## NH3(ads) → NH2(ads) + H(ads) on Mo(110) at a N(CH3)2 precoverage of 4.5 nm⁻², lateral cell area: 1.12 nm²
r2SCAN+rVV10//rev-vdW-DF2 results
remark: the same calculation in rev-vdW-DF2 missed its lab check on clean surfaces' barriers; the barrier may be too high, as the path starts above the reactants' lowest state; the layer rearranges into a higher form than its reference, and a lower one may exist
change in transition-state energy from the clean surface, with both energies relative to the gas: 0.56 eV